Relaxed structures from a DFT study of Fe on Al's site in Ga3AlAs4 (P-43m)

They can include metastable forms and reference structures, such as a clean host or a free molecule. Learned potentials proposed many of the starting structures, and made any amorphous part.

A periodic cell (Al5As24FeGa18, charge +1, net moment 2 μB), relaxed in DD-RSH-CAM:
48
Lattice="-5.6712 -5.6712 5.6712 -5.6712 5.6712 5.6712 -5.6712 0 -11.3425" pbc="T T T"
As -7.077 1.397 -7.086
Ga -8.483 -2.828 -5.711
Al -5.661 -0.009 -5.675
Ga -8.479 2.841 -5.688
As -7.087 -1.413 -4.269
As -9.917 1.437 -4.278
As -4.26 1.417 -4.258
As -9.865 -4.229 -4.225
Ga -14.134 -0.004 -2.865
Ga -8.509 0.006 -2.85
Ga -11.309 2.863 -2.856
Ga -11.368 -2.846 -2.848
Ga -2.868 -0.029 -2.842
As -7.095 -4.247 -1.416
As -15.522 -1.392 -1.437
As -9.926 -1.416 -1.432
As -4.288 -1.424 -1.416
As -12.736 1.424 -1.44
As -7.08 1.407 -1.414
As -9.913 4.259 -1.408
Ga -8.515 -2.835 -0.001
Al -11.336 0.005 -0.009
Al -5.681 -0.004 0.011
Ga -8.498 2.824 0.002
As -12.733 -1.42 1.407
As -7.093 -1.425 1.433
As -9.927 1.412 1.41
As -4.284 1.424 1.428
As -7.09 4.268 1.417
As -1.5 -1.399 1.455
Ga -5.649 -2.852 2.849
Ga -11.337 -2.835 2.841
Ga -14.149 -0.036 2.84
Ga -8.507 0.008 2.847
Ga -11.351 2.83 2.824
Ga -2.882 0.016 2.864
Ga -5.681 2.867 2.853
As -7.166 -4.23 4.243
As -9.937 -1.399 4.266
As -4.282 -1.407 4.279
As -7.088 1.439 4.269
Ga -8.541 -2.817 5.695
Al -11.359 0.004 5.67
Al -5.674 0.026 5.673
Ga -8.53 2.842 5.666
Fe -5.671 5.644 5.662
As -7.066 -1.409 7.058
As -9.934 1.398 7.092

A periodic cell (Al5As24FeGa18, charge +1, net moment 4 μB), relaxed in DD-RSH-CAM with forces of up to 0.14 eV/Å left:
48
Lattice="-5.6712 -5.6712 5.6712 -5.6712 5.6712 5.6712 -5.6712 0 -11.3425" pbc="T T T"
As -7.08 1.412 -7.1
Ga -8.487 -2.823 -5.699
Al -5.664 0.003 -5.682
Ga -8.491 2.826 -5.679
As -9.909 -4.222 -4.261
As -7.076 -1.401 -4.268
As -9.931 1.428 -4.266
Ga -11.349 -2.832 -2.838
Ga -5.673 -2.834 -2.839
Ga -8.508 0.001 -2.848
Ga -2.846 -0.01 -2.827
Ga -11.336 2.83 -2.834
Ga -5.67 2.832 -2.835
As -7.086 -4.251 -1.417
As -15.588 -1.412 -1.412
As -9.926 -1.397 -1.41
As -4.266 -1.415 -1.407
As -12.755 1.407 -1.419
As -7.085 1.415 -1.416
As -9.925 4.26 -1.419
Ga -8.508 -2.836 -0.003
Al -11.341 0.008 0.002
Al -5.673 0.007 0
Ga -8.508 2.824 -0.001
As -9.931 -4.251 1.41
As -12.745 -1.414 1.409
As -7.09 -1.399 1.407
As -1.415 -1.411 1.41
As -9.928 1.416 1.418
As -4.256 1.411 1.422
As -7.097 4.261 1.422
Ga -5.666 -2.828 2.829
Ga -14.173 -0.019 2.826
Ga -8.505 0.002 2.844
Ga -2.838 -0.012 2.835
Ga -5.68 2.831 2.833
As -7.098 -4.223 4.259
As -9.943 -1.397 4.263
As -4.268 -1.404 4.258
As -7.087 1.43 4.269
Ga -8.529 -2.825 5.682
Al -11.359 -0.001 5.682
Al -5.676 0.003 5.674
Ga -8.52 2.829 5.683
Fe -5.674 5.667 5.668
As -7.087 -1.409 7.084
As -9.943 1.409 7.093
Ga -8.503 -0.004 8.501
